Calculated properties

formula & space group & system & functional & remark & result \\
\hline
reaction Ni(cyclo[C(CHCH3)CHCHCHCH])(EtCp)* → Ni(EtCp)* + cyclo[C(CHCH3)CHCHCHCH]* on Al/Ni-terminated NiAl(110) & - & - & harmonic transition-state theory on RPBE//rev-vdW-DF2 & an adsorbate's ring lies on the surface, and has nearly left its metal; no saddle, as the path falls straight to the products & 200 °C forward rate constant, log10(k/s⁻¹) 11.7; 300 °C forward rate constant, log10(k/s⁻¹) 12.0; 400 °C forward rate constant, log10(k/s⁻¹) 12.2 \\
HZO (HfZrO$_{4}$) & Pc, #7 & Fe substituting for Hf, spin state with total moment 4 μB for defect charge +2 and 5 μB for defect charge +1, metastable form of the defect at charge +1 & HSE06 + one-dimensional multiphonon theory & the same atoms are lower as another defect; a lower electronic state was found; the host also self-traps holes; such values missed their lab check badly, and real capture can be far faster & direct MPE hole capture cross section at 300 K (initial charge +1) 6.2e-17 cm²; direct MPE hole capture cross section at 150 K (initial charge +1) 1.5e-17 cm²; direct MPE hole capture cross section at 450 K (initial charge +1) 1.2e-16 cm²; hole capture coefficient C$_{p}$ at 300 K by direct multiphonon capture, initial charge state +1 4.6e-10 cm³/s; activation energy of the hole capture cross section near 300 K for charge state +1 0.05 eV \\
first-order saddle point on the gas-phase ligand-exchange pathway from MoOF$_{4}$ + BCl$_{3}$ to MoOClF$_{3}$ + BCl$_{2}$F & - & S = 0 pathway, step 2 of 2 & ωB97X-D3(BJ) & - & r(B–F) for the bond made in the reaction 1.39 angstrom; Mayer bond order of the new B–F bond made by the reaction 0.90 \\
the gas-phase ligand exchange SiH3N(CH3)2 + Si(CH3)3(N(CH3)2) → SiH2(N(CH3)2)2 + SiH(CH3)3 & - & - & CCSD(T)//ωB97X-D3(BJ) & not checked against measurements & ΔH of reaction at 298 K -12.8 kJ/mol \\
V_C + H near the SiO$_{2}$/4H-SiC interface (polar faces) & - & 3.8 Å inside 4H-SiC from interface 1, SiO$_{2}$/4H-SiC on the (0001) Si face & r2SCAN & one site in one model; a metastable level in HSE06; the same calculation in HSE06 missed its lab check & E(+3/+2) − E$_{V}$ in terms of the 4H-SiC valence band edge 0.22 eV; E(+2/+1) − E$_{V}$ in terms of the 4H-SiC valence band edge 0.21 eV \\
adsorbed Ta monomer on Cu(100) stretched biaxially by 1.5% & - & - & r²SCAN+rVV10 & functionals disagree on its spin & shortest adatom–Cu bond length at the global-minimum site 2.45 angstrom; height h at the preferred adsorption site, above the top atom of the clean surface 1.58 angstrom; Bader charge at the most stable site 0.68 e; absolute value of the Hirshfeld-projected spin moment on the adatom, most stable site 1.30 Bohr magnetons \\
cubic Sc2O3 & Ia-3 & Ce on Sc's site, on the 8a site with 6 O neighbours at a mean 2.12 Å, in the growth that favours it most, with chemical potentials relative to the elements of 0 eV for Ce and -0.32 eV for Sc & r²SCAN with HSE06 band edges & not checked against measurements & defect formation energy of the +1 charge state for E$_{F}$ at the valence band edge -2.35 eV; defect formation energy of the 0 charge state for E$_{F}$ at the valence band edge 1.18 eV; defect formation energy E^f for a mid-gap Fermi level 0.49 eV \\
tellurium-for-sulfur substitution paired with a neighbouring sulfur vacancy within the same sulfur sublayer of free-standing 1L 2H-MoS$_{2}$ & - & - & HSE06 & a lower bound, as the guest's own compounds aren't counted; not checked against measurements & neutral-state formation energy at Mo-rich chemical potentials, with solid tellurium as the Te source 0.99 eV; neutral-state formation energy at S-rich chemical potentials, with solid tellurium as the Te source 3.91 eV \\
surface reaction MoOCl$_{4}$(ads) + SiCl$_{3}$(ads) → MoOCl$_{3}$(ads) + SiCl$_{4}$(ads) on Si-terminated Mo$_{5}$Si$_{3}$(110) & - & - & r²SCAN+rVV10//rev-vdW-DF2 & the same calculation in rev-vdW-DF2 missed its lab check; the barrier may be too low, as DFT didn't follow the whole path; a much lower path may exist & activation energy relative to the separately adsorbed reactants 1.48 eV \\
Si(110) with adsorbed H covering the rest of the surface & - & band of the umbrella of CH3 bonded to Si (one mode per cell) at the reacting site after the step SiH3CH3(g) → SiH3* + CH3* (at two bonded surface atoms (bare Si and bare Si)), cell area 1.3 nm² & r²SCAN+rVV10 & not checked against measurements; the product may have lower forms & out-of-plane IR intensity per cell 5.1 km/mol \\
AlN(10-10), with one NH2 on each top Al and one H on each top N & - & C atom (in C4H13N2Si; bonded to 3 H and N; one of 4 alike) of the adsorbed product of the step N-H* + SiH(NMe2)3 → N-SiH(NMe2)2* + HNMe2, coverage 1.08 per nm² & r²SCAN ΔSCF on r²SCAN+rVV10 geometries & its lab check passed, but had no case like this; the product may have lower forms & C 1s core-level binding energy (CLBE, from the surface's pre-adsorption vacuum level, aligned to one measured peak) 290.15 eV \\
wurtzite zinc(II) oxide & - & Ir substituting for Zn, total magnetic moment 0 μB for q = +3 and 1 μB for q = +2 & HSE06 & - & generalized coordinate change ΔQ, charge states +3/+2 3.37 amu^½ Å; peak atomic displacement for the +3/+2 charge-state pair 0.21 angstrom \\
beta-silicon nitride & P6$_{3}$/m, #176 & pair made of interstitial H and Mg substituting for Si, spin state with total moment 1 μB for defect charge 0 and 0 μB for defect charge -1, metastable form of the defect at charge -1 & HISS & such barriers missed their lab check, and real ones can be far lower & activation barrier for capture of a hole at charge -1, Marcus model 0.03 eV \\
Mg-substituted polar orthorhombic Hf$_{0.5}$Zr$_{0.5}$O$_{2}$ with Mg on 6.25% of cation sites and 3.12% of the O sites vacant to compensate it & - & (001) epitaxial film, biaxial strain of +2%, alloy modelled by one Hf$_{15}$Zr$_{15}$Mg$_{2}$O$_{62}$ SQS, spatially uniform switching via a tetragonal structure & LDA & the same calculation in r2SCAN+rVV10 missed its lab check; the tetragonal structure is distorted; real films switch at far lower fields & intrinsic E$_{c}$ from the steepest slope of the path (forward) 15.0 MV/cm; intrinsic switching field from the maximum slope of the energy path, backward 12.4 MV/cm \\
GeO$_{2}$/Ge(001) & - & Ge atom (bonded to 4 Ge at 2.43 to 2.48 Å; 3.3 Å from the defect's centre; 5.0 Å into the Ge from the interface) at interstitial H (charge +1; 7.3 Å into the Ge from the interface) in a stack & PBEsol ΔSCF on HSE06 geometries & atoms' shifts narrowly missed their lab check; one small model of the interface & BE(Ge 2p) − mean BE(Ge 2p inside defect-free Ge) 0.29 eV; germanium 2p chemical shift excluding final-state screening, referred to the average photoemission line inside the Ge without the defect 0.30 eV; Ge 2p XPS shift, screening part (ref. average peak position inside defect-free germanium) -0.01 eV \\
amorphous InZnO_x (In/Zn = 2/1) & - & Zn atom (bonded to 4 O at 1.94 to 2.08 Å), pristine, quenched model 4 & r²SCAN with semicore states & such values missed their lab check; a learned potential made the glass; the sign means little, as η is near 1 & C_Q (e²qQ/h) of ⁶⁷Zn 18.2 MHz \\